According to GFN1-xTB (tight binding), a neutral Ge vacancy (site 1 of 4) in Ge2Si3 (R3m) (40-atom cell) has a calculated ε(lowest unoccupied) − ε(highest occupied) of 0.000 eV.
At the r²SCAN level, a sheet of Ta3CrTe8 (remark: not the ground state; doubtful: it includes the strain energy of another functional's geometry) shows a formation enthalpy of -0.33 eV atom⁻¹.
According to HSE06@PBE, the rhombohedral ordered In0.5Al0.5P0.5As0.5 (11-20) surface (R3m) (slab thickness = 10.3 Å) has an ionization potential (IP) of 5.52 eV.
According to WC, the rock-salt manganese(II) oxide (001) surface (Fm-3m) (slab thickness = 13.3 Å) (remark: not the ground state; doubtful: it includes the strain energy of another functional's geometry) has a specific surface energy of 0.78 J/m2.
At the PBEsol level, the orthorhombic TiMo3N2 (010) surface (Imm2) (slab thickness = 4.2 Å) shows a work function of 3.97 eV.
At the LDA level, hexagonal ZrCo6Si2Ge4 (P-6m2) shows a volume per atom of 12.1 A^3/atom.
At the PBE level, hexagonal ordered Ta0.4Nb0.6N (P-6m2) shows a N(E) within ~0.4 eV of EF of 0.099 states/eV per atom.
At the PBEsol level, the (11-20) surface of RhCo (P-6m2) (8.0 Å film) (remark: doubtful: it includes the strain energy of another functional's geometry) shows a specific surface energy of 2.70 J/m2.
According to r²SCAN, tetragonal Cu3PTe4 (I-42m) has a N(E) within ~0.4 eV of EF of 0.251 states/eV per atom.
At the PBE0@PBE level, a (11-20) slab of rhombohedral sodium niobate (NaNbO3) (R3c) (slab thickness = 5.5 Å) shows a calculated bandgap of 5.88 eV. Experimentally, bulk NaNbO3 (Pbcm) has a band gap of 3.4 eV (photoconductivity).
At the BLYP level, the (010) surface of Pt3Au2Ag (Amm2) (5.5 Å film) shows a calculated bandgap of 0.00 eV.
At the vdW-DF level, the orthorhombic TaW (100) surface (Cmmm) (slab thickness = 11.3 Å) shows a work function of 3.46 eV.